According to harmonic transition-state theory on rev-vdW-DF2, the NH₃* → NH₂* + H* reaction on toluene-precovered (1.1 toluene/nm²) Mo(110) (supercell area of 1.75 nm²) (remark: this method missed its lab check on clean surfaces' barriers) has a log10 kf(200 °C) in s⁻¹ of 6.7, a log10 kf(300 °C) in s⁻¹ of 7.6, a log10 kf(400 °C) in s⁻¹ of 8.3 and a log10 of the backward rate constant in site⁻¹ s⁻¹ at 300 °C and unit coverages of -0.7. According to r2SCAN, the vacancy-C pair (V_{Al}–C_{Al}) in alpha-Al₂O₃ (charge +3, C3 symmetry, local vibrational mode: the highest of 2, 2-fold degenerate) (remark: its lab check passed, but had no case like this; the ground state's spin is unsure) has a harmonic vibrational wavenumber of 1466 1/cm, a harmonic mode frequency computed with fewer finite displacements for comparison across exchange-correlation functionals of 1468 1/cm and a harmonic vibrational wavenumber after ¹²C → ¹³C isotopic substitution of the defect's C of 1423 1/cm. According to transition-state theory on HSE06-D3(BJ)//r2SCAN+rVV10, the reaction Si-O-H* + AlMe3 → Si-O-AlMe2* + CH4 (next cycle's ligand exchange; following O-H* + SiCl4 → O-SiCl3* + HCl and then O-SiCl3* + H2O → O-SiCl2(OH)* + HCl and then O-SiCl2(OH)* + H2O → O-SiCl(OH)2* + HCl and then O-SiCl(OH)2* + H2O → O-Si(OH)3* + HCl; the grafted Si is bonded to one O of the surface) on hydroxylated α-cristobalite SiO₂(101) (single silanols, 4.9 OH/nm²) (cell area 1.63 nm²) (remark: r2SCAN+rVV10 missed its lab check on barriers) has a log10(kf/s⁻¹) at 100 °C starting from the adsorbed pre-reaction complex of 7.3, a log10(kf/s⁻¹) at 200 °C starting from the adsorbed pre-reaction complex of 8.6, a log10(kf/s⁻¹) at 300 °C starting from the adsorbed pre-reaction complex of 9.4 and a log10(kf/s⁻¹) at 400 °C starting from the adsorbed pre-reaction complex of 10.0. According to rev-vdW-DF2, the dissociation of adsorbed CH₃OH into CH₂OH* and H* on Ru(0001) bearing 1.3 1,5-cyclooctadiene per nm² (1.59 nm² cell, cod: 1,5-cyclooctadiene) (remark: this method missed its lab check on clean surfaces' barriers; the clean surface's cell may differ in width) has a change in apparent activation energy relative to the clean surface, both measured from the gas phase of 0.25 eV. According to r2SCAN+rVV10, the band of the symmetric C-H stretch of CH2 bonded to two C (one mode per cell) at the reacting site after the step N-H* + Ru(EtCp)(dmpd) → N-Ru(EtCp)* + Hdmpd (dmpd = 2,4-dimethylpentadienyl) on β-Si₃N₄(0001) covered with NH₂ (6.0 nm⁻²) and NH (6.0 nm⁻²) (1.5 nm² surface cell) (remark: such values missed their lab check in r2SCAN+rVV10; the product may have lower forms) has an ω_harm of 2978 1/cm, a 0→1 transition wavenumber (Morse oscillator estimate) of 2847 1/cm and a harmonic wavenumber with deuterium substituted for hydrogen of 2170 1/cm. At the DD-r2SCAN level, the In-Al pair (In_{Ge}–Al_{Ge}) in diamond-cubic Ge (total magnetic moment 1 μB for q = -1 and 0 μB for q = -2) (remark: the pair isn't bound at some charges; such values missed their lab check) shows an energy released on relaxing charge state -1 from the equilibrium geometry of charge state -2 to its own of 0.11 eV, a SHR in charge state -1, from the geometry of charge state -2 of 7.9, an effective harmonic phonon energy of the q = -1 potential energy curve in the -1/-2 configuration coordinate diagram of 14 meV, an energy released on relaxing charge state -2 from the equilibrium geometry of charge state -1 to its own of 0.15 eV, a SHR in charge state -2, from the geometry of charge state -1 of 8.9 and an effective harmonic phonon energy of the q = -2 potential energy curve in the -1/-2 configuration coordinate diagram of 17 meV. At the r2SCAN molecular dynamics level, the recoil ejection of Hf from the surface of monoclinic HfO₂(1̄11), initially bare, with O replaced by 2 F at 3.1 per nm² (kick along the outward normal to the Hf atom, which has 4 Hf-O and 3 Hf-F bonds to the surface and lies 1.78 Å below the highest atom, 1.31 nm² cell at 0 K, one trajectory after a recoil of 23.71 eV, the departing fragment being the kicked atoms with any ligands that hung on them, less any that have broken away) shows a spin moment integrated in the departing fragment's atomic spheres at 120.14 fs of 0.00 μ_B, a spin moment integrated in the departing fragment's atomic spheres at 169.47 fs of 0.00 μ_B, a spin moment integrated in the departing fragment's atomic spheres at 212.8 fs of 0.00 μ_B and a spin moment integrated in the departing fragment's atomic spheres at 254.72 fs of 0.00 μ_B. At the ωB97M-V/SMD//B3LYP-D4 level, the third saddle point along the neutral hydrolysis path of the Si-O bond of Si(OH)₃-OSi(OH)₃ (cluster model for SiO₂) in water (6 further explicit waters, in pure water, associative path; at this point: H transfer) shows a bond order (Wiberg) of the Si–O linkage to the departing fragment of 0.40, a q_IAO(central Si) of 1.88 e and a charge of the departing O atom in the intrinsic atomic orbital basis of -0.91 e. According to PBEsol, VP₂ (C2/m) (r2SCAN-relaxed structure, b < c < a) has a ⟨vF⟩ of 2.78 ×10⁵ m/s. According to PBEsol on rescaled RPBE geometries, an I interstitial (Iᵢ) in Ni (Fm3̄m) (FM, another low-lying configuration, I replaces one Ni and ejects it, 12-fold Ni coordination of I, host Ni off-lattice, 0.36 Å from the nearest perfect-lattice Ni site) (remark: not checked against measurements; the lowest interstitial has a host atom off its site, which may take a high barrier to reach; the small cell strains the interstitial, raising its energy) has a relative energy above the RPBE most stable site (I next to 12 Ni, host Ni displaced off the lattice sites), without zero-point energy of 0.16 eV. At the r2SCAN level, V_O near the a-La₂O₃/a-SiO₂ interface (3.3 Å from interface 1 in a-SiO₂, coordinated by 2 Si) (remark: one site in one model; a metastable level in HSE06; not converged with the cell's size; the same calculation in HSE06 missed its lab check) shows a thermodynamic charge-state transition energy (-1/-2) measured from the valence band top of amorphous La₂O₃ of 2.79 eV. According to PBE0-D3(BJ)//ωB97X-D3(BJ), the reactant complex of the gas-phase protolysis WO(CH3O)Cl3 + CH3OH → WO(CH3O)2Cl2 + HCl (singlet) (remark: not checked against measurements) has a relative enthalpy at 298 K (vs. separated reactants) of -64.3 kJ/mol. At the ωB97M-V/C-PCM//B3LYP-D4 level, the reaction of SiH₂F-SiH₃ with H₂O₂/NH₃ in water (Si-Si bond oxidation, silicon cluster model) (3 more explicit waters, c(etchant) = 1 mol/L, etchant preassembled, oxidation in multiple steps) (remark: this method missed its lab check) shows a Gibbs free energy barrier at 25 °C (largest rise from the reactants or any preceding minimum) of 39.9 kJ/mol and a log10 of the Eyring rate constant per bond (s⁻¹) at 25 °C and 1 M preassociated etchant of 5.8. At the HISS level, the vacancy-B pair (V_{N}–B_{Ga}) in wurtzite GaN (total magnetic moment 0 μB for q = +3 and 1 μB for q = +2) (remark: one charge is never the lowest (negative U); such barriers missed their lab check, and real ones can be far lower) shows a Marcus electron-capture barrier, q = +3 of 0.61 eV, a ΔEb for hole capture, q = +2 (classical, from potential energy curves along the configuration coordinate) of 0.02 eV and a non-radiative hole-capture barrier by Marcus theory, starting from charge state +2 of 0.02 eV. At the PBEsol ΔSCF on r2SCAN+rVV10 geometries level, a surface Si atom (bonded to 2 Si and 4 Ti, and to B of the adsorbate; level with the adsorbate-free surface's top heavy atom) beside intact adsorbed BH3 on bare C54-TiSi2(001) (coverage 0.64 per nm²) (remark: its lab check passed, but had no case like this; the thin slab distorts; the surface is metastable, as it has a lower form; a bond of the surface opens) shows a Si 2p3/2 BE (vs. EF, one-point calibration to experiment) of 99.20 eV and a Si 2p3/2 BE shift from the substrate signal of 0.04 eV. According to r2SCAN-D4//ωB97X-D3(BJ), the gas-phase dissociation V(NtBu)F3 → V(NtBu)F2 + F (remark: not checked against measurements; the double hybrid and the other functionals disagree) has a bond dissociation energy at 0 K of 5.42 eV. According to RPBE at r2SCAN's lattice, O on As's site in zinc-blende GaAs (F-43m) (charge +1, C3v symmetry) has an average distance between the defect O and its 3 neighbouring Ga atoms in a supercell of 64 lattice sites sampled at a single k-point of 2.045 Å. At the r2SCAN+rVV10 on rev-vdW-DF2 geometries level, an ordered monolayer of the alcohol C12H26O (R-OH → RO* + ½ H2, R = dodecyl) on Al(111) (clean surface) (surface density 3.63 molecules per nm², 1 in each cell) (remark: not checked against measurements) shows a work function of the bare surface of 4.17 eV. According to r2SCAN on r2SCAN+rVV10 geometries, a free-standing (001) film of 6 cation layers cut from antipolar orthorhombic (Pbca) Hf0.5Zr0.5O2 (indexed on a 10.0 × 5.2 × 5.1 Å cell, Hf and Zr in alternate planes, bare, doped with 2 La for Hf and 1 O vacancy per 53 Å² cell, dopants in the outermost cation layer) (remark: the same calculation in r2SCAN+rVV10 missed its lab check; the doped film is only metastable with the dopants in the middle) has a segregation energy E_seg relative to the centre of the film (negative if favourable) of -1.348 eV per La. According to HSE06 on r2SCAN geometries, an O atom (bonded to 2 In and 1 Zn; 3.07 Å from the defect) at interstitial H (charge -1; as H on metal; nearest metals In at 1.9 Å, In at 2.2 Å, Ga at 2.9 Å, Zn at 2.9 Å and In at 3.1 Å) in amorphous In-Ga-Zn oxide (In:Ga:Zn = 10:1:1) (remark: such values missed their lab check; a learned potential made the glass; usually not the lowest form at this charge) has an electric quadrupole coupling constant C_Q of the O-17 nucleus of 4.58 MHz. According to HSE06-D3(BJ)//r2SCAN+rVV10 with a ωB97M-V cluster correction, the etch step (*Si)GeF3 + HF(g) + H2O(g) → *SiH + GeF4(g) + H2O(g) (HF breaking the last Ge-Si back bond, with H2O as the proton's relay; once the site has reacted with 2 HF) on hydrogen-passivated Si₀.₅Ge₀.₅(100)-2×1 surface with a single H bonded to every dimer atom (Ge site, reactant r(Ge-F) = 1.73, 1.75, 1.75 Å and r(Ge-Si) = 2.39 Å, rupture of the 2.39 Å bond, A_cell = 1.22 nm²) (remark: not checked against measurements; may include the relief of strain in an etched pit; one random arrangement of the alloy) has a ΔE (separated reactants → separated products) of 0.22 eV, an energy of the adsorbed products relative to the separated reactants of -0.63 eV and a desorption energy E_des of both gas-phase products of 0.84 eV. According to r2SCAN, Cᵢ diffusion in Mo₃Si (Pm3̄n) (C surrounded by 4 Mo and 1 Si at the rate-determining saddle point for three-dimensional diffusion) has a lower C vibrational frequency ħω normal to the jump path in a rigid host lattice of 55 meV and an energy ħω of the higher of the two C modes transverse to the diffusion path (frozen lattice) of 108 meV. According to RPBE ΔSCF on r2SCAN+rVV10 geometries, a C atom (in a molecule with no bond to the surface; bonded to H, N and C; one of 2 alike) of intact adsorbed pyrrole on adsorbate-free Cu (111) facet (at a coverage of 1.14/nm²) (remark: not checked against measurements; a charge-transfer final state, so the main line may lie higher) has a core-level C 1s binding-energy shift (relative to C bonded to H, N and C in gaseous pyrrole, after adding the adsorbate-free surface's work function) of -0.76 eV. At the PBEsol + Kubo-Greenwood level, randomly placed interstitial O atoms in Ni2Al3 (P-3m1) (12.0 per 100 lattice sites, begun near sites of Ni, with those atoms pushed between the sites instead, atoms at rest, averaged over directions) (remark: not checked against measurements; not fully relaxed) shows a residual electrical resistivity of 150 micro-ohm cm and a specific residual resistivity of the defects ρ0/c of 12 μΩ cm per % of sites. At the PBEsol level, Re ad-cluster of 3 atoms on Rh(111) (no chemical reaction with the support) (remark: the same calculation in r2SCAN+rVV10 missed its lab check) shows a flat-lying to heaped or upright conversion energy of 2.20 eV. According to DD-PBE0 on r2SCAN geometries, an extra Sn atom in hydrogenated amorphous silicon carbonitride (SiCN:H) with 21% H (mean over cells' lowest sites) (remark: not checked against measurements; the glass is a bond-switching model; the guest binds to a flaw of the glass in some cells; charge or spin leaves the guest in some cells; a charge between them is left out, as it didn't stay on the guest) has an ε(4+/2+) − Ev of 0.73 eV. According to HSE06, Ge_i near the HfO₂/SiO₂/Si₀.₇₅Ge₀.₂₅(001) interface (Si₀.₇₅Ge₀.₂₅ strained to Si) (7.0 Å into the Si0.75Ge0.25 from interface 4, the lower (001) face of Si0.75Ge0.25 against SiO2, bonded to 2 Ge + 4 Si at charge +2, bonded to 3 Si at charge -2, Fermi level at the VBM of Si0.75Ge0.25, against Ge) (remark: one site in one model; not checked against measurements) has an E_f (q = +2) of 3.27 eV, an E_f (q = +1) of 3.84 eV, an E_f (q = 0) of 3.91 eV and an E_f (q = -1) of 4.80 eV. At the ωB97M-V/C-PCM//B3LYP-D4 level, Si cluster model Si(SiH₃)₃-H undergoing Si-H oxidation by aqueous HO₂⁻ (cluster-continuum, 1 added explicit waters, etchant at 1 M, stepwise oxidative path) (remark: this method missed its lab check; in ωB97M-V/SMD it lies below a neighboring minimum, so is no barrier from that side; with so few waters the separated reactants lie too high, so the etchant seems too reactive) shows a Gibbs energy of activation Δ‡G for TS1 measured from the isolated reactants (formation of the Si-O bond, 25 °C) of 11.2 kJ/mol. At the r2SCAN with HSE06 band edges level, a Co interstitial (Coᵢ) in B-Ta₂O₅ (remark: a lower state may be missing; less sure for a partly filled d or f shell; an unsure finite-size correction; the carriers may be the host's own; a charge may not be stable; the host's gap is unsure) shows an ε(5+/4+) − Ev of 0.42 eV and an Ec − ε(5+/4+) of 4.32 eV. According to HSE06, substitutional Ru on the Ge site (Ru_{Ge}) in ordered GeSe₀.₇₅S₀.₂₅ (P1̄) (ordered alloy, Wyckoff position 2i with 1 S and 2 Se neighbors at an average distance of 2.53 Å) (remark: less sure for a partly filled d or f shell; a charge may not be stable) has an ε(0/−) − Ev of 1.11 eV, an Ec − ε(0/−) of 0.36 eV, an ε(−/2−) − Ev of 1.25 eV and an Ec − ε(−/2−) of 0.22 eV. According to HSE06 on r2SCAN geometries, a Zn atom (bonded to 3 O and 1 H; to 4 O without the defect; 1.79 Å from the defect) at an O vacancy holding one H (charge +1; as H on metal; the missing O was bonded to 4 Zn; nearest metals Zn at 1.9 Å, Zn at 1.9 Å, Zn at 2.1 Å, Zn at 2.6 Å and Zn at 3.2 Å) in amorphous oxide of In and Zn in the atomic ratio 1:5 (remark: such values missed their lab check; a learned potential made the glass) has a C_Q(⁶⁷Zn) of -23.9 MHz. According to HISS, N on O's site with added H near the interface of amorphous Al2O3 on bixbyite In2O3(001) (7.2 Å into the bixbyite In2O3 from interface 1) (remark: one site in one model; the defect moves or rebonds away from this site; an unsure charge correction; the passivant doesn't stay bonded at the defect; includes a wider rearrangement of the stack; its depth differs with its charge; not checked against measurements) has a reaction energy of defect passivation against H₂ molecules, with EF half the band gap below the conduction band edge of bixbyite-structured In₂O₃ (negative for an exothermic reaction) of -1.61 eV.